DFT results

WC run on ZrIrZnIn in F-43m finished: density of states within about 0.2 eV of the Fermi level = 0.243 states/eV per atom, mean Fermi velocity = 2.760 10⁵ m/s
MACE-MPA-0 (machine-learned potential) run on Eu2BiSb2 in Immm finished: formation energy = -0.82 eV per atom